rhombohedral In4GaP4Bi in R3m, ε_biax = -1% in the (0001) plane | r²SCAN | a 4.170 Å | lattice parameter c 52.80 Å | mass density 5.401 g/cm^3 | mean nearest-neighbour distance 2.530 Å | shortest P–neighbor distance in the first coordination shell 2.371 Å | longest P bond length in the first coordination shell 2.572 Å
tetragonal PdAu8 in I4/mmm | r²SCAN | a 8.685 Å | lattice parameter c 4.113 Å | mass density 18.01 g/cm^3 | mean nearest-neighbour distance 2.872 Å
Ba2Ti2O5 in Pmmm | r²SCAN | a 4.004 Å | b-axis length 4.015 Å | lattice parameter c 8.018 Å | mass density 5.803 g/cm^3 | mean nearest-neighbour distance 2.163 Å
tetragonal Ti4FeRh in P4/mmm | r²SCAN | a 3.018 Å | lattice parameter c 9.674 Å | mass density 6.598 g/cm^3 | mean nearest-neighbour distance 2.620 Å
rhombohedral BaSrRhGe in R3m | r²SCAN | a 4.340 Å | lattice parameter c 25.90 Å | mass density 4.723 g/cm^3 | mean nearest-neighbour distance 2.884 Å
tetragonal Cu4NiAl5 in P4/mmm | GGA-PBEsol | a 2.947 Å | lattice parameter c 14.53 Å | mass density 5.894 g/cm^3 | mean nearest-neighbour distance 2.528 Å
trigonal CaLaPd2As2 in P-3m1 | GGA-PBEsol | a 4.277 Å | lattice parameter c 8.052 Å | mass density 7.051 g/cm^3 | mean nearest-neighbour distance 2.699 Å
orthorhombic Pd5AuBi4 in Immm | r²SCAN | a 3.899 Å | b-axis length 8.723 Å | lattice parameter c 12.55 Å | mass density 12.18 g/cm^3 | mean nearest-neighbour distance 2.805 Å | shortest Pd–neighbor distance in the first coordination shell 2.749 Å